Computed values

Formula  Symmetry  Case  Method  Result
tetragonal Ni2SrGe2  I4/mmm  at the lattice parameters of CaNi2Ge2  PBE  density of states within about 0.2 eV of the Fermi energy 0.637 states/eV per atom
rhombohedral Al5P2As3  R3m  -  PBEsol  theoretical density 3.200 g/cm³; mean NN distance 2.407 Å; lattice parameter along the a axis 3.955 Å; lattice parameter c 48.45 Å; average of the 4 shortest interatomic distances from the Al site 2.423 Å